{"compound": "trigonal MoS2Se2W", "space_group": "P3m1, No. 156", "system": "+3% (0001) biaxial strain, out-of-plane dimension fixed", "method": "PBE+D3(BJ)", "strain energy per atom [meV atom⁻¹]": 25.23, "avg. in-plane stress (+ = tension) [GPa]": 6.976}